Formula  Symmetry  Method  Remark  Result
ZrOs  Pm-3m  RPBE + Boltzmann transport with electron-phonon scattering  the same calculation in r2SCAN missed its lab check  phonon contribution to the electrical resistivity at 295 K 4.38 μΩ cm; phonon-limited electron mean free path at 295 K, calculated as ρλ divided by the phonon-limited resistivity 43.7 nm
gaseous CH3CHOCH2CH3  -  ωB97M-V//ωB97X-D3(BJ)  not checked against measurements  AIE 6.07 eV